PBEsol predicts that NbIrTiAl (space group F-43m) (on the lattice of NbIrCuAl) has a wavenumber of the lowest-lying optical phonon at the Brillouin zone centre (negative if imaginary) of 172.2 cm⁻¹.
PET-OMat-S (machine-learned potential) predicts that CaPb4Se3S2 (space group Cm) has a formation energy per atom of -0.85 eV/atom.